First-principles data

* Pca2_1 HfO2 (011) slab in vacuum (5 cation layers), polar axis c, bare: HSE06 on r2SCAN+rVV10 geometries (remark: this method missed its lab check; the k-mesh can miss a band edge) ionisation energy (from the bulk band edge, polarization's positive face) 6.26 eV, ionisation energy (from the bulk band edge, polarization's negative face) 7.91 eV
* InGaZnO4 (P2/m), F_O-Li_Zn complex, Ga and Zn ordered in rows, charge +1, spin 1/2, on the O site with 3 In and 1 Zn at a mean 2.12 Å, about Cs symmetry, nucleus: In with 6 O at 2.14 to 2.24 Å, 4.58 Å from the atom with the most spin, mean of 2 alike: DD-PBE0 on HSE06 geometries (remark: the sign means little, as η is near 1) quadrupole coupling eQVzz/h of ¹¹⁵In 164 MHz
* Q³ α-cristobalite SiO2(101) surface (4.9 SiOH nm⁻²), band of the O-H stretch of hydrogen-bonded OH bonded to Si (the higher in wavenumber of 2 such; one mode per cell) at the reacting site after the step O-H* + Hf(MeCp)2Me(OMe) → O-Hf(MeCp)2(OMe)* + CH4, 1.6 nm² cell: r2SCAN+rVV10 (remark: such values missed their lab check in r2SCAN+rVV10; the product may have lower forms; rough for a hydrogen-bonded group) anharmonic wavenumber (Morse estimate) 3282 cm-1
* bare Ru(10-10), MoO2Cl2 adsorbed, 0.92 nm² cell: optB88-vdW//r2SCAN+rVV10 (remark: not checked against measurements; its electronic state is in doubt; r2SCAN+rVV10's magnetism here may be an artefact) molecular adsorption energy (negative if bound) -4.32 eV